Computed values

Task: estimate the r2SCAN meta-GGA result for orthorhombic Sn2Si5Ge7 in Imm2 (Imm2 configuration, 48% heteroatomic pairs).
Answer: energy relative to the Imm2 ordering with 29% unlike pairs -5.971 meV/atom

Task: estimate the DFT-LDA result for tetragonal Fe6PtNi in P4/mmm (under biaxial strain of -2.25% in the (110) plane).
Answer: near-Fermi-level density of states (DOS, window half-width ≈ 0.2 eV) 1.075 states/eV per atom, spin polarization around the Fermi energy -52.37 % and largest local spin magnetic moment μ_spin 2.629 μ_B